Calculated properties

crystal & system & method & remark & result \\
\hline
clean (110) surface of molybdenum & band of the C-H stretch of CH3 bonded to Mo and Si (the lower in wavenumber of 2 such; 2 modes per cell) at the reacting site after the step SiMe3(NMe2) → SiMe3* + NMe2*, cell area 1.1 nm² & r2SCAN+rVV10 & the product may have lower forms & mean bond length ⟨r⟩ of the stretching bonds 1.127 Å; Cartesian interatomic force constant along the bond 21.1 eV/Å² \\
a-In–Ga–Zn–O with cation ratio In:Ga:Zn = 1:4:1 & O atom (bonded to 2 Ga and 2 Zn at 1.86 to 2.14 Å), quenched structure 6, no defects & DFT (r2SCAN) & such values missed their lab check; a learned potential made the glass & oxygen-17 quadrupolar coupling C_Q 3.32 MHz; η (EFG) 0.57 \\